Calculated properties

r²SCAN+SOC gives the (110) surface of Ta3Ru4Al (P4/mmm) (8.6 Å film) (remark: doubtful: it includes the strain energy of another functional's geometry) a surface energy of 2.46 J/m2.

WC gives cubic RhPt3(111) surface (Pm-3m, No. 221) (6.7 Å thin film) (remark: doubtful: it includes the strain energy of another functional's geometry) a surface energy of 2.24 J/m2.

r2SCAN meta-GGA gives orthorhombic In2S3(010) surface (Fddd, No. 70) (5.4 Å thin film) a surface energy of 0.23 J/m2.

vdW-DF3-opt2 gives monoclinic WTi3Mo2C6(100) surface (C2/m, No. 12) (4.6 Å thin film) (remark: doubtful: it includes the strain energy of another functional's geometry) a surface energy of 3.44 J/m2.